## dissociative ionisation of gas-phase CF2ICF2I by electron impact, giving CF2I⁺, neutral CF2I and 2 outgoing electrons, parent molecule: tetrafluoro-1,2-diiodoethane
PBE0-D3(BJ)//ωB97X-D3(BJ) results
0 K thermochemical limit for the reaction: 11.55 eV

## gas-phase EI fragmentation pathway Ir(SiH3)(CO)2 + e⁻ → [Ir(CO)2]⁺ + SiH3 + 2e⁻
B2GP-PLYP-D3(BJ)//ωB97X-D3(BJ) results
remark: not checked against measurements; a ground state's spin is unsure
0 K thermochemical limit for the reaction: 11.55 eV

## gas-phase dissociative electron attachment e⁻ + BMe(NEt2) → BMe + NEt2⁻
r2SCAN-D4//ωB97X-D3(BJ) results
remark: not checked against measurements
0 K thermochemical limit for the reaction: 3.68 eV

## the gas-phase dissociative ionization e⁻ + 1-C4H8 → C2H5 + C2H3⁺ + 2 e⁻, parent molecule: 1-butene
B2GP-PLYP-D3(BJ)//ωB97X-D3(BJ) results
remark: this method's mean absolute error is over its lab check's limit
0 K thermochemical limit for the reaction: 12.74 eV

## the gas-phase dissociative electron attachment e⁻ + hfac → CF3CCHC(O)CF3 + O⁻, parent molecule: the neutral radical of the hexafluoroacetylacetonato ligand
PBE0-D3(BJ)//ωB97X-D3(BJ) results
remark: not checked against measurements
0 K thermochemical limit for the reaction: 3.98 eV

## the gas-phase dissociative ionization e⁻ + Si(SiH3)Cl3 → SiCl3 + SiH3⁺ + 2 e⁻
B2GP-PLYP-D3(BJ)//ωB97X-D3(BJ) results
remark: not checked against measurements
0 K thermochemical limit for the reaction: 11.30 eV

## gas-phase dissociative ionization e⁻ + InH2(NHtBu) → InH2⁺ + NHtBu + 2 e⁻
ωB97M-V//ωB97X-D3(BJ) results
remark: not checked against measurements
0 K thermochemical limit for the reaction: 9.69 eV

## the gas-phase dissociative electron attachment e⁻ + AlCl2(NC4H8) → AlCl2⁻ + NC4H8, ligand: pyrrolidino
CCSD(T)//ωB97X-D3(BJ) results
remark: not checked against measurements
0 K thermochemical limit for the reaction: 1.70 eV